bare Cu(111) surface, reaction HfCp2Cl2 → Hf(C5H5)2Cl* + Cl* (HfCp2Cl2 = dichlorobis(cyclopentadienyl)hafnium) at a full inhibitor layer of butanethiol (bound by BuSH → C4H9S* + ½ H2; 6.1 per nm²), less one molecule per cell,, 1.48 nm² cell, gas at 10 Pa; transition-state theory on r²SCAN+rVV10 (remark: not checked against measurements; a surface atom is drawn up, over an unknown barrier; an unconfirmed saddle; its electronic state is in doubt; the inhibitors move aside, over an unknown barrier; with estimated vibrations); Arrhenius activation energy at 250 °C, relative to the adsorbed state 2.46 eV; log10 of the forward prefactor in s⁻¹ at 250 °C, with the adsorbed state as the initial state 12.6; log10 of the forward rate constant from the adsorbed state (s⁻¹) at 250 °C -11.1; log10 of the forward rate per site in s⁻¹ at 250 °C, ignoring the reverse reaction -19.7
CH2C(CH2)NCH adsorbed on Si-terminated CoSi2(111); RPBE//rev-vdW-DF2 (remark: the same calculation in rev-vdW-DF2 missed its lab check); energy of formation from CH$_4$(g), NH$_3$(g) and H$_2$(g) 6.40 eV
pristine Au(111), ordered monolayer of the thiol C12H10S (R-SH → RS* + ½ H2, R = biphenyl-4-yl), 4.58 molecules per nm², 2 per cell; rev-vdW-DF2 (remark: this kind of calculation missed its lab check; without the metal adatoms that real thiolates bind; without the herringbone reconstruction); SAM thickness (uncoated surface's top atom to molecules' top atom, H atoms excluded) 9.7 angstrom
the gas-phase dissociative electron attachment e⁻ + MgHEt → MgH + C2H5⁻; r²SCAN-D4//ωB97X-D3(BJ) (remark: not checked against measurements); thermochemical threshold E$_{th}$(0 K) 2.53 eV
AlN(10-10), with one NH2 on each top Al and one H on each top N, band of the bend of NH bonded to Al and Hf (mixed with the rock of NH2 bonded to Al; the lower in wavenumber of 2 such; one mode per cell) at the reacting site after the step N-H* + Hf(NMe2)4 → N-Hf(NMe2)3* + HNMe2, 0.9 nm² cell; DFT (PBEsol) (remark: not checked against measurements; the product may have lower forms; rough, from few k-points); IR intensity per cell summed over both in-plane directions 70 km/mol
NiAl (110) surface, bare before adsorption, with 4.3 × 10¹⁴ H atoms/cm² adsorbed, removal of one surface atom as AlH3(g), 0.92 nm² cell; rev-vdW-DF2//r²SCAN+rVV10 (remark: not checked against measurements; an upper bound); ΔE$_{removal}$ at the most favorable site found, with any ligands drawn from the surface 4.63 eV
InGaZnO$_4$ (amorphous, quench rate = 3 K/ps), O atom (bonded to 2 In, 1 Ga and 1 Zn; 2.70 Å from the defect) at interstitial H (charge -1; as H on metal; nearest metals Ga at 1.7 Å, Zn at 1.8 Å, Ga at 2.5 Å, In at 2.9 Å and In at 3.2 Å); r2SCAN meta-GGA (remark: not checked against measurements; a learned potential made the glass; usually not the lowest form at this charge; without the cell's charged background, about 0.2 eV higher per unit of positive charge; with the core hole its sign may differ); initial-state O 1s core-level shift (CLS) from the mean O binding energy in the defect-free film -0.16 eV; defect-induced initial-state shift in the O 1s binding energy of the same atom -0.22 eV
C vacancy close to the SiO$_2$/4H-SiC interface, SiO$_2$ covering both polar faces of the 4H-SiC, 3.1 Å into the 4H-SiC from interface 2, the C face, (000-1), of 4H-SiC against SiO2, at a site bonded to 4 Si; HSE06 hybrid DFT (remark: one site in one model); net magnetic moment (spin only) in charge state +1 1 Bohr magnetons; d$_{min}$(Si–Si) across the vacancy, q = +1 3.03 angstrom; largest Hirshfeld-projected spin on any one atom, an Si atom, charge state +1 0.44 Bohr magnetons
cuprite (copper(I) oxide), point defect Ta$_{\mathrm{Cu}}$; r2SCAN meta-GGA (remark: the spin is unsure); Ta local moment for q = -1 (PAW sphere) 0.31 Bohr magnetons
gas-phase reaction Si(CH3)3(NHSi(CH3)3) + Si(OH)(CH3)(OSiH3)2 → Si(CH3)(OSiH3)2(OSi(CH3)3) + Si(CH3)3(NH2), second reactant: a molecular model of a silanol beside a methyl; surface modeled: a low-k organosilicate; r²SCAN-D4//ωB97X-D3(BJ) (remark: not checked against measurements); reaction enthalpy ΔH$_r$ (298 K) -62.7 kJ/mol
stepped silicon (001)-(2×1) surface, rebonded SB edge structure, all other surface sites capped by H, reaction CH3* + H* → CH4(g) (recombinative desorption) at two neighbouring rebonded atoms at a step's foot (Ge-CH3 and Ge-H), 4.73 nm² cell; transition-state theory on RPBE//r²SCAN+rVV10 (remark: r2SCAN+rVV10 missed its lab check on barriers; a state with two lone dangling bonds may have a lower, spin-polarized form); common logarithm of the reaction rate constant over the barrier (s⁻¹) at T = 400 °C -3.3; common logarithm of the reaction rate constant over the barrier (s⁻¹) at T = 600 °C 0.5; common logarithm of the reaction rate constant over the barrier (s⁻¹) at T = 800 °C 2.8; common logarithm of the reaction rate constant over the barrier (s⁻¹) at T = 1000 °C 4.5
isolated neutral Se–Zr diatomic system, lowest electronic state found, head-on collision, by centre-of-mass energy; scalar-relativistic CCSD(T) (remark: not checked against measurements; less sure, as one determinant describes the pair poorly); minimum approach distance at an energy of 100 eV 1.128 angstrom
reaction H2* → 2 H* on Ir(111) precovered with 1.2 (MeCp) per nm², 1.61 nm² cell; RPBE//rev-vdW-DF2 (remark: a stray imaginary mode, so a lower structure may lie near; the saddle is mainly another motion than the bond's breaking); activation energy from the adsorbed reactant 0.23 eV; reverse activation energy relative to the separately adsorbed products 0.79 eV; transition-state energy relative to the gas-phase reactant 0.25 eV
cubic niobium metal (Nb) (space group Im$\bar{3}$m), vacancy-mediated copper diffusion, on Nb's site, paired with a vacancy of Nb; r2SCAN meta-GGA (remark: not checked against measurements); activation energy for migration in three dimensions 1.14 eV; E$_{saddle}$,max (solute hops) − E$_{min}$ (solute–vacancy pair) 1.14 eV; vacancy–solute binding energy, positive for attraction 0.33 eV
additional N atom in a-Ta$_2$N, in one cell, at the most stable site, with nearby atoms Ta 2.08, Ta 2.09, Ta 2.10, Ta 2.18, Ta 2.28 Å away; r2SCAN meta-GGA (remark: a learned potential made the glass); QTAIM charge on N -1.67 e; est. partial vol. of N 5.1 Å^3; largest displacement of any host atom (here Ta) 0.28 angstrom
surface reaction Ta(NH)Cl$_3$(a) → TaNCl$_3$(a) + H(a) on the N termination of ε-TaN(10$\bar{1}$1); harmonic transition-state theory on r²SCAN+rVV10//rev-vdW-DF2 (remark: the same calculation in rev-vdW-DF2 missed its lab check on barriers); log10 of the forward rate coefficient in s⁻¹ at 200 °C 6.6; log10 of the forward rate coefficient in s⁻¹ at 300 °C 7.8; log10 of the forward rate coefficient in s⁻¹ at 400 °C 8.7; log₁₀(k_−1/s⁻¹), reverse step, per site with θ = 1 for each reacting adsorbate, T = 300 °C -2.1
amorphous SiO2 with 4.1 OH per nm², reaction [C6H14Si]H* + RuO4 → [C6H14Si]ORuO2(OH)* at a full inhibitor layer of butyl(dimethylamino)dimethylsilane (bound by SiMe2(nBu)(NMe2) + H* → SiC6H15* + C2H7N; 2.1 per nm²), less one molecule per cell,, 1.45 nm² cell, gas at 10 Pa; transition-state theory on optB88-vdW//r²SCAN+rVV10 (remark: not checked against measurements; one patch of a glass that a learned potential made; the slab has a lower form; with estimated vibrations); log10(net TOF / s⁻¹) at 150 °C, without competing reactions -5.5; log10(net TOF / s⁻¹) at 250 °C, without competing reactions -4.5; log10(net TOF / s⁻¹) at 350 °C, without competing reactions -5.4
Si atom adsorbed on the mixed Si–Ta termination of CuAl$_2$-type Ta$_2$Si(110), ideal cut, lowest-energy termination; DFT (PBEsol) (remark: not checked against measurements; this ideal face wouldn't be stable in equilibrium); effective formation energy with chemical potentials set by the stoichiometric bulk crystal at 300 °C 0.14 eV
the reaction CH2C* → CH2* + C* on Ni(111); harmonic transition-state theory on rev-vdW-DF2 (remark: this method missed its lab check on barriers); log10 of the forward rate coefficient in s⁻¹ at 200 °C -3.3; log10 of the forward rate coefficient in s⁻¹ at 300 °C -0.4; log10 of the forward rate coefficient in s⁻¹ at 400 °C 1.6; log₁₀(k_−1/s⁻¹), reverse step, per site with θ = 1 for each reacting adsorbate, T = 300 °C 5.8
gas-phase dissociative ionization e⁻ + AlH(NEt2) → Al(NEt2) + H⁺ + 2 e⁻; CCSD(T)//ωB97X-D3(BJ) (remark: not checked against measurements); thermochemical threshold E$_{th}$(0 K) 15.37 eV
Br⁻ + PH$_2$⁺ ion-pair channel of gas-phase PH$_2$Br under electron impact; PBE0-D3(BJ)//ωB97X-D3(BJ) (remark: not checked against measurements); thermochemical threshold E$_{th}$(0 K) 9.47 eV
vacant Si site near the interface between a pseudomorphic Si$_{0.75}$Ge$_{0.25}$ layer and its Si(001) substrate, 0.7 Å into the Si from interface 1, at a site bonded to 4 Si; HISS (remark: one site in one model; one charge is only metastable; a nearby site is lower; a lower state of another sort isn't counted; the same calculation in HSE06 missed its lab check); thermodynamic charge transition level ε(+2/+1) referenced to the Si$_{0.75}$Ge$_{0.25}$ valence band maximum -0.13 eV
a-Si$_3$N$_4$, reaction Si-N + H2 → Si-H + H-N of one molecule with one Si-N bond, at one 1.74 Å bond picked as typical, with the attacked Si bonded to 4 N, and the leaving N to 3 Si at angles of 93° and 145° to the bond; transition-state theory on r²SCAN+rVV10 (remark: not checked against measurements; a learned potential made the glass; other bonds change too; the attacked bond doesn't fully break; no tunnelling or back reaction); log₁₀(k$_0$/s⁻¹) at 25 °C, with the zero-point term absorbed into the prefactor k$_0$ 14.0; intrinsic rate constant at 400 °C with the molecule in place at the bond (log10 of the value in s⁻¹) 4.8; decadic logarithm of the rate in s⁻¹, normalised per bond, with the dissolved molecules in equilibrium with 1 bar of gas at 400 °C -12.3; log₁₀(k$_0$/s⁻¹) at 400 °C, with the zero-point term absorbed into the prefactor k$_0$ 13.4; intrinsic rate constant at 900 °C with the molecule in place at the bond (log10 of the value in s⁻¹) 8.2; decadic logarithm of the rate in s⁻¹, normalised per bond, with the dissolved molecules in equilibrium with 1 bar of gas at 900 °C -4.4
first transition state in the aqueous oxidation of the Si-H bond of Si(SiH3)(SnH3)(OH)-H (a cluster model of SiGeSn) by peracetic acid, 3 further explicit waters, etchant at 1 mol/L, multistep oxidation; at this point: Si-O forms and 2 H transfers; ωB97M-V/SMD//B3LYP-D4; Si–H(leaving group) Wiberg bond index 0.88; intrinsic atomic orbital partial charge on the central silicon atom 0.66 e; IAO charge on the leaving H -0.16 e; bond order (Wiberg) of the nascent Si–O bond 0.34